First-principles data

compound & space group & system & theory & remark & surface energy σ [J/m2] \\
\hline
Sc$_{3}$Te$_{2}$Se$_{2}$ (110) surface & No. 12 & 11.1 Å film & HISS & doubtful: it includes the strain energy of another functional's geometry & 0.63 \\